DFT results

At the ωB97M-V/SMD//B3LYP-D4 level, the second intermediate in the aqueous cleavage of the B-O bond of B(OH)F-OSi(OH)3 (a cluster model of borosilicate glass) by HF (3 further explicit waters, etchant at 1 mol/L, associative path; at this point: adduct) shows a bond order (Wiberg) of the B–O linkage to the departing fragment of 0.57, a central B atomic charge (IAO) of 1.04 e and an IAO atomic charge on the departing O atom of -0.78 e.

According to DFT (r2SCAN), Sn on Si's site next to interstitial F in diamond cubic Si (space group Fd-3m) (charge -1) (remark: such values missed their lab check; one k-point can split like atoms by about 0.3 eV; the frozen core may make Si's shifts 10 to 20% too large) has a Si 2p ΔBE (initial state, defective minus perfect crystal, 2-atom average at 6.0 Å from the defect center) of -0.38 eV.

According to r²SCAN+rVV10, a surface Co atom (bonded to 6 Si, and to C of the adsorbate; 0.1 Å below the adsorbate-free surface's top heavy atom) beside intact adsorbed CoCp(CO)2 on adsorbate-free CoSi₂(111) cut to expose an intact Si-Co-Si sandwich layer (adsorption density 0.91 nm⁻²) (remark: partly dissociated, with a bond stretched by over 18%) has a smallest bond length d(Co–Si) of 2.28 Å, a maximum bond distance r_max(Co–Si) of 2.50 Å and a length of the Co-C bond to the adsorbed species of 1.80 Å.

According to ωB97M-V//r²SCAN+rVV10, H atom adsorbed on bare AlN(101̄0) (1.08/nm² coverage) (remark: not checked against measurements) has an adsorption energy, defined as E(adsorbate/surface) − E(surface) − E(free adsorbate) of -2.36 eV and an adsorption energy using one-half the total energy of free H₂ as the zero of -0.01 eV.

At the r²SCAN-D4//PBE0-D3(BJ) level, the gas-phase reaction AlMeCl2(NH3) → AlMeCl2 + NH3 (remark: this method missed its lab check) shows a ΔH_diss(298 K) of the bond of 134.9 kJ/mol.

According to DFT (r2SCAN), the Al-N pair (Al_Ge–N_Ge) in Ge-I (at the measured lattice, charge -2, atom: Al with 1 N at 1.87 Å and 3 Ge at 2.49 to 2.54 Å, part of the defect) has a ground-state Bader charge of Al of 2.00 e.

At the r²SCAN on HSE06 geometries level, Mg incorporated on the Si sublattice (Mg_Si) in β-Si₃N₄ (charge -1, spin 1/2, about Cs symmetry, nucleus: N with 3 Si at 1.74 to 1.77 Å, 2.85 Å from the atom with the most spin, mean of 2 alike) shows a ¹⁴N quadrupole coupling constant e²qQ/h of -1.46 MHz and a spin-up minus spin-down electron count in the atom's Voronoi cell of 0.090 electrons.

At the DFT (r2SCAN) level, PdAsSe (space group P213) (r2SCAN structure) shows an average carrier speed at the Fermi level of 4.46 ×10⁵ m/s.